Crystal; Symmetry; Case; Method; Remark; Result
hydroxylated m-HfO2(-111) termination (per nm²: 2.3 terminal OH, 2.3 μ-OH, 2.3 H2O); -; "O atom (bonded to C; accepting 2 H bonds from O) of intact adsorbed hexafluoroacetylacetone (enol), coverage 0.76 × 10¹⁴ cm⁻²"; HSE06 ΔSCF on r²SCAN+rVV10 geometries; "not checked against measurements; at best metastable, as a reacted form is lower; a bond of the surface opens"; shift in O 1s binding energy from O bonded to C in gaseous Hhfac -2.60 eV
reaction Ni(Me-amd)2* → Ni(Me-amd)* + Me-amd* on Ni/Si-terminated NiSi(111) precovered with 5.2 Cl per nm²; -; 1.54 nm² cell, Me-amd: N,N'-dimethylacetamidinate; harmonic transition-state theory on RPBE//rev-vdW-DF2; "the layer rearranges into a higher form than its reference, and a lower one may exist; the saddle has no imaginary mode on a rigid slab; the surface itself rearranges; the search may have missed a lower arrangement of the layer; may be too fast, as any rise to the separated fragments isn't counted"; "log₁₀ of the forward rate constant k_f (s⁻¹) at 200 °C 12.4; log₁₀ of the forward rate constant k_f (s⁻¹) at 300 °C 12.4; log₁₀ of the forward rate constant k_f (s⁻¹) at 400 °C 12.5"
wurtzite GaN; P63mc; Al on Ga's site next to Fe on Ga's site, charge 0, spin 5/2, about C1 symmetry, nucleus: Fe with 4 N at 1.96 to 1.97 Å, part of the defect and with the most spin; HSE06; "transition-metal guests' couplings missed their lab check; the orbital term is left out, and may be large"; "⁵⁷Fe hyperfine coupling constant A_1 (principal values A_1, A_2, A_3 in order of increasing magnitude) -15.4 MHz; ⁵⁷Fe hyperfine principal value of intermediate magnitude -15.5 MHz; principal ⁵⁷Fe hyperfine coupling constant of largest magnitude -15.5 MHz; ⁵⁷Fe Fermi contact hyperfine term due to core spin polarization -27.4 MHz"
OH-covered β-Ga2O3(010) (terminal hydroxyl density 5.8 nm⁻², bridging hydroxyl density 5.8 nm⁻²); -; "surface Ga atom (bonded to 4 O, and to O of the adsorbate; 1.9 Å below the adsorbate-free surface's top heavy atom) beside the adsorbed product of the step OH* + H2O2 → OOH* + H2O, coverage 0.73 × 10¹⁴ cm⁻²"; r²SCAN ΔSCF on r²SCAN+rVV10 geometries; "its lab check passed, but had no case like this; the product may have lower forms"; "gallium 2p3/2 core-electron binding energy shift (ΔCEBE) from the same level in the substrate 0.04 eV; initial-state contribution to the Ga 2p3/2 core-level shift relative to the substrate peak -0.05 eV; final-state (screening) contribution to the Ga 2p3/2 binding energy shift from the substrate line 0.09 eV"